{"formula": "D8₈ Mn5Si3", "xc": "DFT-r2SCAN", "enthalpy of formation [eV/atom]": -0.38, "experiment": "formation enthalpy = -231 kJ/mol (298 K)"}
{"formula": "Ba3Mn(CN)3", "sg": "P6_3/m", "xc": "DFT-PBE", "enthalpy of formation [eV/atom]": -0.49}